Calculated properties

- W(110), with half a layer of O in threefold hollows (2×1), recoil ejection of O from the surface, kick 25° from the outward normal at a random open azimuth to the O atom, which has 3 O-W bonds to the surface and is outermost, 1.13 nm² cell at 0 K, one trajectory after a recoil of 8.207 eV: r²SCAN molecular dynamics height gained by the oxygen atom after 6.62 fs 0.56 Å, height gained by the oxygen atom after 13.71 fs 1.03 Å, height gained by the oxygen atom after 25.24 fs 1.54 Å, height gained by the oxygen atom after 40.36 fs 2.01 Å, height gained by the oxygen atom after 61.8 fs 2.51 Å, height gained by the oxygen atom after 88.57 fs 3.05 Å